Co1 In1 Pd2 Sb1 [P6̄m2]
functional: PET-OMat-S (machine-learned potential)
formation enthalpy: -0.27 eV per atom

Au2 Hf1 Ni2 Si4 Zr1 [P4̄m2], (1,1) superlattice
functional: WC
remark: doubtful: it includes the strain energy of another functional's geometry
formation enthalpy: -0.53 eV per atom

Ag1 Ge1 Y1 [P6₃/mmc]
functional: DFT-PBEsol
formation enthalpy: -0.65 eV per atom

ordered CdSe₀.₂₅Te₀.₇₅ [P3m1]
functional: DFT-PBEsol
formation enthalpy: -0.41 eV per atom

VMoSe2Te2 [P3m1]
functional: rev-vdW-DF2
formation enthalpy: -0.47 eV per atom

Cr1 N1 V1 [P3̄1m], (2,2) superlattice
functional: r²SCAN+rVV10
formation enthalpy: -0.72 eV per atom

NaCuMnTe2 [P3m1]
functional: DFT (LDA)
remark: doubtful: it includes the strain energy of another functional's geometry
formation enthalpy: -0.11 eV per atom

Zn2VSe2S2 [C2], 1 + 1 superlattice
functional: optPBE-vdW
remark: doubtful: it includes the strain energy of another functional's geometry
formation enthalpy: -0.68 eV per atom

B1 C1 Cr4 [P4/nbm], (1,1) superlattice
functional: DFT-r2SCAN
formation enthalpy: -0.02 eV per atom

Au1 Sr2 [Fm3̄m]
functional: PET-OMat-S (machine-learned potential)
formation enthalpy: -0.52 eV per atom

Cu2 Lu1 Sc1 Si2 [P6̄m2], (2,2) superlattice
functional: rMS-RPBEl
remark: doubtful: it includes the strain energy of another functional's geometry
formation enthalpy: -0.60 eV per atom

Ga1 Re1 Si1 [P4/nmm]
functional: RPA@r²SCAN
formation enthalpy: -0.32 eV per atom